At the GGA-PBEsol level, Cd3Be2S4Se (R3m, no. 160) shows a C13 of 47.94 GPa, a C33 of 150.8 GPa, a C44 of 15.48 GPa, a Poisson's ratio ν_H in the Hill approximation of 0.359, an aggregate compressional wave velocity V_P of 4.527 km/s and a transverse wave speed c_T in a polycrystalline solid of 2.125 km/s. At the r²SCAN level, MgHf2Sn (P4/mmm) shows a C13 of 72.48 GPa, a C33 of 143.5 GPa, a C44 of 81.53 GPa, a Poisson's ratio ν_H in the Hill approximation of 0.263, an aggregate compressional wave velocity V_P of 4.188 km/s and a transverse wave speed c_T in a polycrystalline solid of 2.376 km/s. According to GGA-PBEsol, FeNiSb (P-62m) (remark: not the ground state) has a C13 of 110.7 GPa, a C33 of 179.0 GPa, a C44 of 25.77 GPa, a maximum zone-centre phonon frequency ω_max of the modelled cell of 288.9 cm^-1, a maximum site-projected spin moment of 2.192 μB and a Poisson's ratio ν_H in the Hill approximation of 0.400. According to GGA-PBEsol, Ti2MoCu (P4/mmm, no. 123) has a C13 of 105.0 GPa, a C33 of 229.9 GPa, a C44 of 36.96 GPa, a direction-averaged ω_p of 4.725 eV, an unscreened plasma energy in the basal plane of 4.777 eV and a bulk resistivity × MFP, directional mean of 8.525 10⁻¹⁶ Ω m². According to GGA-PBEsol, Pt3Cd (P-6m2, no. 187) has a C13 of 172.7 GPa, a C33 of 341.8 GPa, a C44 of 41.96 GPa, a direction-averaged ω_p of 6.316 eV, an unscreened plasma energy in the basal plane of 6.778 eV and an ω_p ∥ c of 5.272 eV. At the GGA-PBEsol level, TiRu2Ni (P4/mmm, no. 123) shows a C13 of 216.7 GPa, a C33 of 316.6 GPa, a C44 of 165.9 GPa, a Poisson's ratio ν_H in the Hill approximation of 0.304, an aggregate compressional wave velocity V_P of 6.423 km/s and a transverse wave speed c_T in a polycrystalline solid of 3.408 km/s. According to r²SCAN, MgCd2WO6 (R3, no. 146) has a C13 of 85.65 GPa, a C33 of 172.1 GPa, a C44 of 69.94 GPa, a Poisson's ratio ν_H in the Hill approximation of 0.286, an aggregate compressional wave velocity V_P of 5.558 km/s and a transverse wave speed c_T in a polycrystalline solid of 3.043 km/s. At the GGA-PBEsol level, CsInI2 (R-3m, no. 166) shows a C13 of 12.51 GPa, a C33 of 17.71 GPa, a C44 of 11.00 GPa, a Poisson's ratio ν_H in the Hill approximation of 0.329, an aggregate compressional wave velocity V_P of 2.176 km/s and a transverse wave speed c_T in a polycrystalline solid of 1.098 km/s. At the GGA-PBEsol level, MgCdSnS3 (P3m1, no. 156) shows a C13 of 55.42 GPa, a C33 of 114.6 GPa, a C44 of 37.77 GPa, a Poisson's ratio ν_H in the Hill approximation of 0.304, an aggregate compressional wave velocity V_P of 4.990 km/s and a transverse wave speed c_T in a polycrystalline solid of 2.647 km/s. According to GGA-PBEsol, ZrAgGa2 (P4/mmm, no. 123) has a C13 of 88.40 GPa, a C33 of 178.4 GPa, a C44 of 68.53 GPa, a direction-averaged ω_p of 5.011 eV, an unscreened plasma energy in the basal plane of 4.569 eV and an ω_p ∥ c of 5.796 eV. According to GGA-PBEsol, defect chalcopyrite CdAl2Te4 has a C13 of 25.03 GPa, a C33 of 45.13 GPa, a C44 of 24.94 GPa, a Poisson's ratio ν_H in the Hill approximation of 0.261, an aggregate compressional wave velocity V_P of 3.231 km/s and a transverse wave speed c_T in a polycrystalline solid of 1.836 km/s. According to HSE06+D3(BJ), WV3S8 (P-6m2) has a C13 of 11.62 GPa, a C33 of 75.68 GPa, a C44 of 21.46 GPa, a maximum site-projected spin moment of 1.020 μB and a Poisson's ratio ν_H in the Hill approximation of 0.221. According to HSE, BaIrGe2 (R-3m, no. 166) has a C13 of 49.02 GPa, a C33 of 100.7 GPa, a C44 of 43.48 GPa, a Poisson's ratio ν_H in the Hill approximation of 0.321, an aggregate compressional wave velocity V_P of 3.888 km/s and a transverse wave speed c_T in a polycrystalline solid of 1.996 km/s. According to HSE06+D3(BJ), ZrPt3S8 (P-3m1, no. 164) has a C13 of 28.56 GPa, a C33 of 41.76 GPa, a C44 of 22.37 GPa and a Poisson's ratio ν_H in the Hill approximation of 0.252. According to r²SCAN, Tl2Se5 (I4/m) has a C13 of 10.45 GPa, a C33 of 66.16 GPa, a C44 of 8.73 GPa, a Poisson's ratio ν_H in the Hill approximation of 0.218, an aggregate compressional wave velocity V_P of 2.427 km/s and a transverse wave speed c_T in a polycrystalline solid of 1.457 km/s. According to r²SCAN, TaW (P4/nmm, no. 129) has a C13 of 182.3 GPa, a C33 of 366.9 GPa, a C44 of 94.72 GPa, a Poisson's ratio ν_H in the Hill approximation of 0.328, an aggregate compressional wave velocity V_P of 4.640 km/s and a transverse wave speed c_T in a polycrystalline solid of 2.349 km/s. At the HSE12s level, GaMoO4F (P4/nmm, no. 129) shows a C13 of 64.73 GPa, a C33 of 116.0 GPa, a C44 of 41.37 GPa, a Poisson's ratio ν_H in the Hill approximation of 0.293, an aggregate compressional wave velocity V_P of 6.198 km/s and a transverse wave speed c_T in a polycrystalline solid of 3.353 km/s. According to r²SCAN, Ca2AuPd (P4/mmm) has a C13 of 42.48 GPa, a C33 of 91.48 GPa, a C44 of 27.44 GPa, a Poisson's ratio ν_H in the Hill approximation of 0.306, an aggregate compressional wave velocity V_P of 3.625 km/s and a transverse wave speed c_T in a polycrystalline solid of 1.916 km/s. At the GGA-PBEsol level, RuIrAu2 (I-4m2, no. 119) shows a C13 of 213.9 GPa, a C33 of 362.0 GPa, a C44 of 76.57 GPa, a Poisson's ratio ν_H in the Hill approximation of 0.369, an aggregate compressional wave velocity V_P of 4.378 km/s and a transverse wave speed c_T in a polycrystalline solid of 1.994 km/s. At the GGA-PBEsol level, Rh2Cu3 (I4/mmm) shows a C13 of 189.3 GPa, a C33 of 221.1 GPa, a C44 of 116.4 GPa, a maximum site-projected spin moment of 0.312 μB, a Poisson's ratio ν_H in the Hill approximation of 0.359 and an aggregate compressional wave velocity V_P of 5.248 km/s. At the GGA-PBEsol level, CsTlO2 (R3m, no. 160) shows a C13 of 36.59 GPa, a C33 of 148.6 GPa, a C44 of 13.65 GPa, a Poisson's ratio ν_H in the Hill approximation of 0.366, an aggregate compressional wave velocity V_P of 3.551 km/s and a transverse wave speed c_T in a polycrystalline solid of 1.630 km/s. At the r²SCAN level, BeCdSi2As4 (I-4, no. 82) shows a C13 of 54.72 GPa, a C33 of 118.4 GPa, a C44 of 59.03 GPa, a Poisson's ratio ν_H in the Hill approximation of 0.245, an aggregate compressional wave velocity V_P of 5.440 km/s and a transverse wave speed c_T in a polycrystalline solid of 3.159 km/s. According to HSE, Ni2SnIn (P4/mmm, no. 123) has a C13 of 108.2 GPa, a C33 of 180.9 GPa, a C44 of 45.75 GPa, a Poisson's ratio ν_H in the Hill approximation of 0.359, an aggregate compressional wave velocity V_P of 4.396 km/s and a transverse wave speed c_T in a polycrystalline solid of 2.063 km/s. At the r²SCAN level, Ti2TaSb (P4/mmm) shows a C13 of 86.12 GPa, a C33 of 289.2 GPa, a C44 of 84.54 GPa, a Poisson's ratio ν_H in the Hill approximation of 0.270, an aggregate compressional wave velocity V_P of 5.236 km/s and a transverse wave speed c_T in a polycrystalline solid of 2.940 km/s.